Compound & Space group & Case & Theory & Remark & Result & measured \\
\hline
ZrV2WN2 & P21/m & - & HSE12s & - & calculated band gap 0.00 eV & - \\
Lu6MnAs2 & P-62m & - & PET-OMat-S (machine-learned potential) & - & c44 52.48 GPa; VRH Poisson's ratio 0.269; polycrystalline longitudinal sound velocity 3.265 km/s; transverse acoustic velocity v_T in polycrystalline form 1.835 km/s; Debye temperature derived from elastic moduli 213.0 K & - \\
HfNb3Pt4Si4 & Pm & - & PET-OMat-S (machine-learned potential) & - & formation energy from the elements -0.89 eV/atom & - \\
In3Al3P2As4 & P3m1 & - & DFT (PBEsol) & - & cell volume per atom 24.6 Å³/atom & - \\
TaNbS & P4mm & - & vdW-DF-cx & - & density of states within about 0.2 eV of the Fermi energy 0.575 states/eV per atom & - \\
MnIr3 & I4/mmm & UUD spin structure & HSE06 hybrid DFT & doubtful & energy difference ΔE with respect to the FM-initialised solution -104.6 meV per Mn atom & - \\
NaAuS2 & C2/m & - & DFT (PBEsol) & - & mean distance between the sulfur site and the 2 closest atoms 2.355 Å & - \\
cubic calcium metasilicate perovskite & Pm-3m & - & MACE-MPA-0 (machine-learned potential) & - & formation energy from the elements -2.94 eV/atom & CaSiO3 (β-wollastonite, P-1): formation enthalpy -1636 kJ/mol (298 K) \\